Compound	Space group	Case	Method	Remark	Result
C	Fd-3m	recoiling C atom, bonded to 4 C, 184-atom cell at 0 K, kicked along [0.69 1 -0.38], 54° from pointing at a bonded neighbour, on a line that passes 0.8 Å from the C atom 4.3 Å ahead, one trajectory after a recoil of 46.9 eV	RPBE on r2SCAN geometries	not checked against measurements	excess potential energy ΔE_pot over the pristine lattice at the trajectory's highest-energy snapshot 36.69 eV
B1 lutetium monosulfide	-	averaged over orientations, single crystal with fully diffuse surfaces	r2SCAN with spin–orbit coupling + a Boltzmann size-effect model	not checked against measurements; its bulk resistivity comes from a calculation that missed its lab check; the phonons aren't converged	ρ_film (5 nm, 295 K) 37.0 μΩ cm; ρ_film (10 nm, 295 K) 32.1 μΩ cm; ρ_film (20 nm, 295 K) 29.8 μΩ cm; ρ_film (50 nm, 295 K) 28.6 μΩ cm
wurtzite zinc(II) oxide	P63mc	complex of In replacing Zn and N replacing O, charge 0, atom: In with 1 N at 2.04 Å and 3 O at 2.09 Å, part of the defect	DFT (r2SCAN)	-	net Bader charge on In in the ground state 1.69 e
Li adatom on a freestanding 2H-WS2 monolayer	-	-	hybrid DFT (HSE06)	a shallow level, mostly set by the cell's size; depends on the cell's size; such values missed their lab check	(+/0) level relative to the valence band maximum 1.87 eV; (+/0) level's depth below the conduction band minimum 0.49 eV; ε(+1/0) − E_vac -4.24 eV
phosphorus-doped oxide (PSG) with 1 P per 8 Si (Si32P4O74 cell)	-	reaction P=O + NH3 → P(NH2)-OH of one molecule with one P=O bond, mean over 3 typical bonds	PBE0-D3(BJ) on r2SCAN+rVV10 geometries	the same calculation in r2SCAN+rVV10 missed its lab check on reaction energies; the glass is a bond-switching model	energy of the product minus that of the free molecule plus the empty glass 0.61 eV
amorphous oxide of Ga and Zn in the atomic ratio 5:1	-	O atom (neighbours Ga at 1.82 Å (which has 5 O), Ga at 1.83 Å (5 O), Zn at 1.97 Å (4 O); 2.44 Å from the defect) at an O vacancy holding two H (charge 0; as two H on metals; the missing O was bonded to 2 Ga and 2 Zn; nearest metals Zn at 1.8 Å, Ga at 2.0 Å, Ga at 2.1 Å, Zn at 2.3 Å and Ga at 3.3 Å)	DFT (r2SCAN)	not checked against measurements; a learned potential made the glass; with the core hole its sign may differ	O 1s XPS binding energy shift (initial-state approximation) referenced to the mean of all O sites in the defect-free film -0.49 eV; O 1s binding energy shift without final-state effects, relative to the same atom in the absence of the defect -0.58 eV
zinc blende AlN with B on 2.08% of the cation sites	-	stress-free, one quasi-random Al47BN48 cell	HSE06 on r2SCAN+rVV10 geometries	not checked against measurements	relative energy (wurtzite phase = 0) 51.3 meV per formula unit
hydrogen interstitial defect in a-Ga-Zn-O, Ga/Zn = 2/1	-	mean over samples	HSE06 (relaxed in HSE06)	a learned potential made the glass; not checked against measurements; the RPA puts such levels lower in energy	energy below the CB edge at which the formation energies of the most stable +1 site and the most stable -1 site cross (hydride only for charge -1) -0.17 eV; depth of the thermodynamic transition level ε(+1/-1) below the CBM, using the most stable site for each charge -0.05 eV